Q: What does ωB97X-D3(BJ) give for the bimolecular gas-phase exchange MoF₆ + In(CH₃)₃ → Mo(CH₃)F₅ + In(CH₃)₂F?
A: The Mo-F distance (reacting bond in the first reactant) is 1.82 Å, the Mo-F Mayer bond order (reacting bond in the first reactant) is 0.97, the Hirshfeld charge on the Mo in the first reactant is 1.15 e, the In-C distance (reacting bond in the second reactant) is 2.15 Å, the In-C Mayer bond order (reacting bond in the second reactant) is 1.03 and the Hirshfeld charge on the In in the second reactant is 0.60 e.